Simulation summary

HSE06 run on SrW0.5Mo0.5O4 [I41/a], random alloy finished: calculated Eg = 5.39 eV
r2SCAN+rVV10 run on CeSe2Cl2 [C2/m] finished: calculated Eg = 0.45 eV
r2SCAN+rVV10 run on stannite-type Cu₂ZnSiTe₄ finished: calculated Eg = 0.50 eV [observed: band gap 1.47 eV (stannite, 300 K, direct)]
r2SCAN run on SrZnSi [P6₃/mmc] finished: calculated Eg = 0.00 eV
r2SCAN run on hexagonal La(OH)₃ finished: calculated Eg = 4.28 eV
HSE06 run on GaN₀.₉₇₉Sb₀.₀₂₁ [P6₃mc], random solid solution finished: calculated Eg = 2.23 eV
HSE06 run on PbSe₀.₇₅₆S₀.₂₄₄ [Fm-3m], random solid solution finished: calculated Eg = 0.74 eV
HSE06 run on ZnSe0.109S0.891 [F-43m], random alloy finished: calculated Eg = 3.22 eV